With r²SCAN+rVV10, we obtain for a free-standing (101) slab of tetragonal (P42/nmc) ZrO<sub>2</sub> with 5 cation layers (+3% biaxially strained bare slab, indexed to a 3.6 × 3.6 × 5.2 Å cell) (remark: not checked against measurements; it may have no barrier to the lower form; only metastable) a surface stress along the cell's 7.41 Å edge (positive if tensile) of 2.67 N/m, a surface stress perpendicular to the cell's 7.41 Å edge (positive if tensile) of 2.68 N/m and a magnitude of the shear surface stress along the cell's 7.41 Å edge of 1.04 N/m.